DFT results

crystal & symmetry & system & functional & remark & result \\
\hline
CsCl-type LiPb & - & (1 1 0) face, film thickness 14.9 Å & PBE & - & density of states within about 0.2 eV of the Fermi level 0.424 states/eV per atom \\
HfZrCrN3 & I4mm & (110) surface, 9.0 Å film & PBE & - & density of states within about 0.2 eV of the Fermi level 0.238 states/eV per atom; spin polarisation near the Fermi level -13.36 %; largest spin moment on one atom 2.830 μB \\
MnFe₃ & #12 & (0 1 0) face, film thickness 3.6 Å & LDA & doubtful & density of states within about 0.2 eV of the Fermi level 2.161 states/eV per atom \\
K2PtCl6-type Rb₂WCl₆ & - & (1 1 1) face, film thickness 5.7 Å & PBEsol & - & density of states within about 0.2 eV of the Fermi level 1.306 states/eV per atom \\
B19′ NiTi & - & (0 1 0) face, film thickness 11.9 Å & PBEsol & - & density of states within about 0.2 eV of the Fermi level 0.974 states/eV per atom \\
nickel hydride (NiH) & - & (001)-oriented film, ~9 Å thick, outermost Ni replaced by Li & LDA & - & density of states within about 0.2 eV of the Fermi level 0.309 states/eV per atom \\
MnP-type platinum silicide & - & (1 0 0) face, film thickness 5.6 Å & optB88-vdW & - & density of states within about 0.2 eV of the Fermi level 0.570 states/eV per atom \\
TiNbRu2 & P4/mmm & - & PBE & - & density of states within about 0.2 eV of the Fermi level 0.742 states/eV per atom; mean Fermi velocity 3.572 10⁵ m/s \\
NbW₂Mo₂ & #8 & - & r2SCAN & - & density of states within about 0.2 eV of the Fermi level 0.434 states/eV per atom \\
CuPt-ordered InGaSb2 & R3m & (11-20) surface, 6.6 Å film & PBE & - & density of states within about 0.2 eV of the Fermi level 0.084 states/eV per atom \\
LaIn3 & Pm-3m & (111) surface, 8.3 Å film & PBE+D3(BJ) & - & density of states within about 0.2 eV of the Fermi level 0.962 states/eV per atom \\
SrHfTe₆ & #38 & freestanding sheet, 2 monolayers & LDA & - & density of states within about 0.2 eV of the Fermi level 0.362 states/eV per atom \\